Calculated properties

tetragonal Sc2ZrFe4Ru2Sb3 [I4/mmm] | DFT-PBEsol | ρ: 9.09 g/cm³ | formation energy with respect to competing phases: 142 meV/atom | N(EF): 0.42 per eV per atom
monoclinic SnMo2O6 [P2_1] | DFT-r2SCAN | ρ: 6.54 g/cm³ | formation energy with respect to competing phases: 70 meV/atom | cohesive energy (E_coh): 5.47 eV per atom
rutile-type RuO2 | r2SCAN+rVV10 | ρ: 7.08 g/cm³ | cohesive energy (E_coh): 5.37 eV per atom | N(EF): 0.379 per eV per atom; vs expt.: density = 6.97 g/cm³ (tetragonal, relative density), cohesive energy = 5.02 eV per atom (heats of formation)
monoclinic MnCuZnP2 [P2_1/c] | r2SCAN+rVV10 | ρ: 6.06 g/cm³ | formation energy with respect to competing phases: 86 meV/atom | cohesive energy (E_coh): 3.55 eV per atom | N(EF): 0.32 per eV per atom
hexagonal Ti3C [P6_322] | DFT-r2SCAN | ρ: 4.47 g/cm³ | formation energy with respect to competing phases: 98 meV/atom | cohesive energy (E_coh): 5.88 eV per atom | N(EF): 0.85 per eV per atom
rhombohedral Co3RhPt2 [R32] | DFT-r2SCAN | ρ: 14.15 g/cm³ | formation energy with respect to competing phases: 55 meV/atom | cohesive energy (E_coh): 5.22 eV per atom | N(EF): 0.80 per eV per atom
trigonal Li7CdMn6Se7Br7 [P3] | r2SCAN+U+rVV10 | ρ: 3.71 g/cm³ | formation energy with respect to competing phases: 66 meV/atom
monoclinic YInW2N6 [P2_1/m] | DFT-r2SCAN | ρ: 8.00 g/cm³ | formation energy with respect to competing phases: 38 meV/atom | cohesive energy (E_coh): 5.85 eV per atom
YAuF6 [C2/c] | DFT-r2SCAN | ρ: 5.70 g/cm³ | formation energy with respect to competing phases: 62 meV/atom | cohesive energy (E_coh): 4.37 eV per atom
monoclinic VMo2N3 [P2_1/m], spin-unpolarized | DFT-r2SCAN | ρ: 8.29 g/cm³ | cohesive energy (E_coh): 5.83 eV per atom | N(EF): 0.266 per eV per atom
orthorhombic Ca5VP4 [Pmc2_1] | DFT-r2SCAN | ρ: 2.61 g/cm³ | formation energy with respect to competing phases: 148 meV/atom | cohesive energy (E_coh): 3.98 eV per atom
monoclinic Mn2GaSi [P2_1] | DFT-r2SCAN | ρ: 6.47 g/cm³ | formation energy with respect to competing phases: 116 meV/atom | cohesive energy (E_coh): 3.68 eV per atom | N(EF): 0.43 per eV per atom
rhombohedral FeB4N4 [R-3m] | DFT-r2SCAN | ρ: 4.27 g/cm³ | formation energy with respect to competing phases: 203 meV/atom | cohesive energy (E_coh): 6.42 eV per atom | N(EF): 0.13 per eV per atom
monoclinic LiCa6Ni3O12 [C2] | DFT-r2SCAN | ρ: 4.18 g/cm³ | cohesive energy (E_coh): 5.16 eV per atom
monoclinic CoCrZrO5 [Cc] | r2SCAN+U | ρ: 5.33 g/cm³
monoclinic Cs9(CN)2I7 [C2/m] | SCAN | ρ: 4.26 g/cm³
InSiPS2 [P63mc] | r2SCAN+rVV10 | ρ: 3.31 g/cm³ | formation energy with respect to competing phases: 64 meV/atom | cohesive energy (E_coh): 3.96 eV per atom
monoclinic NbO(SeO3)F [P2_1/c] | r2SCAN+rVV10 | ρ: 4.14 g/cm³ | formation energy with respect to competing phases: 95 meV/atom | cohesive energy (E_coh): 5.11 eV per atom
monoclinic Tl4SnS3 [P2_1/c] | r2SCAN+rVV10 | ρ: 7.42 g/cm³ | formation energy with respect to competing phases: 39 meV/atom | cohesive energy (E_coh): 3.17 eV per atom; vs expt.: Tl4SnS3 (P4/ncc): density = 7.85 g/cm³ (directly measured density)
ZrCoGe [P-62m] | DFT-r2SCAN | ρ: 7.88 g/cm³ | formation energy with respect to competing phases: 12 meV/atom | cohesive energy (E_coh): 5.44 eV per atom | N(EF): 0.37 per eV per atom
tetragonal Cu2TaAl [P4/nmm] | DFT-r2SCAN | ρ: 10.06 g/cm³ | formation energy with respect to competing phases: 110 meV/atom | cohesive energy (E_coh): 4.97 eV per atom | N(EF): 0.47 per eV per atom
trigonal Al2Si [P3] | DFT-r2SCAN | ρ: 2.58 g/cm³ | formation energy with respect to competing phases: 82 meV/atom | cohesive energy (E_coh): 3.87 eV per atom | N(EF): 0.30 per eV per atom
tetragonal Cr3Mn3In2 [P4/mmm] | DFT-r2SCAN | ρ: 7.16 g/cm³ | formation energy with respect to competing phases: 15 meV/atom | cohesive energy (E_coh): 3.13 eV per atom | N(EF): 0.32 per eV per atom
trigonal NbMn2C2 [P-3] | DFT-PBEsol | ρ: 7.59 g/cm³ | formation energy with respect to competing phases: 318 meV/atom | N(EF): 0.52 per eV per atom